Interstitial O in wurtzite AlN [P63mc] (net spin 1 μB at charge -1 and 0 μB at charge -2, in a metastable form at charge -1) was studied in DFT (r2SCAN) (remark: one charge is never the lowest (negative U); such values missed their lab check), where its relaxation energy (charge -1, from the geometry of charge -2) equals 0.79 eV, its Huang Rhys factor (charge -1, from the geometry of charge -2) equals 16, its effective phonon energy (charge -1, along the -1/-2 configuration coordinate) equals 40 meV, its relaxation energy (charge -2, from the geometry of charge -1) equals 1.39 eV, its Huang Rhys factor (charge -2, from the geometry of charge -1) equals 28 and its effective phonon energy (charge -2, along the -1/-2 configuration coordinate) equals 45 meV.
A vacancy of O in MgO [Fm-3m] (net spin 0 μB at charge +2 and 1 μB at charge +1) was studied in HISS (remark: such values missed their lab check), where its relaxation energy (charge +2, from the geometry of charge +1) equals 1.32 eV, its Huang Rhys factor (charge +2, from the geometry of charge +1) equals 20, its effective phonon energy (charge +2, along the +2/+1 configuration coordinate) equals 60 meV, its relaxation energy (charge +1, from the geometry of charge +2) equals 1.34 eV, its Huang Rhys factor (charge +1, from the geometry of charge +2) equals 20 and its effective phonon energy (charge +1, along the +2/+1 configuration coordinate) equals 61 meV.
Within DFT (r2SCAN), B on Si's site in HfSiO4 [I41/amd] (net spin 2 μB at charge +1 and 1 μB at charge 0) (remark: the same atoms are lower as another defect; one charge would lose its carrier to a band; from an extrapolated curve; such values missed their lab check) is found to have a relaxation energy (charge +1, from the geometry of charge 0) of 0.65 eV and a Huang Rhys factor (charge +1, from the geometry of charge 0) of 19.
Se on Si's site next to Zn on Si's site in diamond cubic Si [Fd-3m] (net spin 1 μB at charge +1 and 0 μB at charge 0) was studied in DD-r2SCAN (remark: from an extrapolated curve; such values missed their lab check), where its relaxation energy (charge +1, from the geometry of charge 0) equals 0.09 eV and its Huang Rhys factor (charge +1, from the geometry of charge 0) equals 3.9.
O-site P (P_O) in beta-Ga2O3 [C2/m] (O sublattice position coordinated by 3 Ga atoms, mean separation 1.87 Å, total spin magnetization 1 μB (charge state +2), 0 μB (charge state +1), metastable state of the +2 defect) was studied in DFT (r2SCAN) (remark: one charge is never the lowest (negative U); from an extrapolated curve; such values missed their lab check), where its relaxation energy (charge +2, from the geometry of charge +1) equals 0.81 eV and its Huang Rhys factor (charge +2, from the geometry of charge +1) equals 21.
Within DFT (r2SCAN), Si-site Mg complexed with an interstitial H atom (Mg_Si–H_i) in beta-Si3N4 (N↑ − N↓ equivalent to 1 μB at q = -2 and 0 μB at q = -3) (remark: one charge is never the lowest (negative U); it has rearranged away from the named sites; the pair isn't bound at some charges; such values missed their lab check) is found to have a relaxation energy (charge -2, from the geometry of charge -3) of 1.82 eV and a relaxation energy (charge -3, from the geometry of charge -2) of 1.88 eV.
Within DFT (r2SCAN), a C self-interstitial (C_i) in C [Fd-3m] (N↑ − N↓ equivalent to 1 μB at q = +1 and 0 μB at q = 0) (remark: the spin is unsure; may be a broken-symmetry spin state; such values missed their lab check) is found to have a relaxation energy (charge +1, from the geometry of charge 0) of 0.16 eV, a Huang Rhys factor (charge +1, from the geometry of charge 0) of 1.9, an effective phonon energy (charge +1, along the +1/0 configuration coordinate) of 82 meV, a relaxation energy (charge 0, from the geometry of charge +1) of 0.16 eV, a Huang Rhys factor (charge 0, from the geometry of charge +1) of 2.2 and an effective phonon energy (charge 0, along the +1/0 configuration coordinate) of 74 meV.
Within DFT (r2SCAN), C on O's site in hexagonal La2O3 [P-3m1] (net spin 0 μB at charge +4 and 1 μB at charge +3, in a metastable form at charge +3) (remark: it has rearranged away from the named sites; one charge is never the lowest (negative U); such values missed their lab check) is found to have a relaxation energy (charge +4, from the geometry of charge +3) of 1.41 eV, a Huang Rhys factor (charge +4, from the geometry of charge +3) of 43, an effective phonon energy (charge +4, along the +4/+3 configuration coordinate) of 28 meV, a relaxation energy (charge +3, from the geometry of charge +4) of 1.11 eV, a Huang Rhys factor (charge +3, from the geometry of charge +4) of 34 and an effective phonon energy (charge +3, along the +4/+3 configuration coordinate) of 28 meV.
Cd-site Pd (Pd_Cd) in zincblende CdTe (N↑ − N↓ equivalent to 2 μB at q = 0 and 1 μB at q = -1) was studied in HISS (remark: such values missed their lab check), where its relaxation energy (charge 0, from the geometry of charge -1) equals 0.21 eV, its Huang Rhys factor (charge 0, from the geometry of charge -1) equals 24, its effective phonon energy (charge 0, along the 0/-1 configuration coordinate) equals 8 meV, its relaxation energy (charge -1, from the geometry of charge 0) equals 0.22 eV, its Huang Rhys factor (charge -1, from the geometry of charge 0) equals 24 and its effective phonon energy (charge -1, along the 0/-1 configuration coordinate) equals 8 meV.
Within hybrid DFT (HSE06), a Ge vacancy (V_Ge) in α-quartz GeO2 (N↑ − N↓ equivalent to 1 μB at q = -3 and 0 μB at q = -4) (remark: one charge is never the lowest (negative U); an unsure charge correction; from an extrapolated curve; such values missed their lab check) is found to have a relaxation energy (charge -3, from the geometry of charge -4) of 2.37 eV.
Within DD-r2SCAN, Si-site Ge complexed with an O vacancy (Ge_Si–V_O) in alpha-quartz SiO2 [P3_221] (N↑ − N↓ equivalent to 0 μB at q = 0 and 1 μB at q = -1) (remark: the same atoms are lower as another defect; such values missed their lab check) is found to have a relaxation energy (charge 0, from the geometry of charge -1) of 2.14 eV, a Huang Rhys factor (charge 0, from the geometry of charge -1) of 88, an effective phonon energy (charge 0, along the 0/-1 configuration coordinate) of 21 meV, an effective phonon energy (charge -1, along the 0/-1 configuration coordinate) of 23 meV and an emission width at 0 K (hole capture at charge -1) of 0.64 eV.
A vacancy of S in zinc-blende ZnS [F-43m] (net spin 0 μB at charge +2 and 1 μB at charge +1) was studied in DFT (r2SCAN) (remark: one charge is never the lowest (negative U); such values missed their lab check), where its relaxation energy (charge +2, from the geometry of charge +1) equals 1.02 eV, its Huang Rhys factor (charge +2, from the geometry of charge +1) equals 80, its effective phonon energy (charge +2, along the +2/+1 configuration coordinate) equals 12 meV, its relaxation energy (charge +1, from the geometry of charge +2) equals 0.86 eV, its Huang Rhys factor (charge +1, from the geometry of charge +2) equals 66 and its effective phonon energy (charge +1, along the +2/+1 configuration coordinate) equals 12 meV.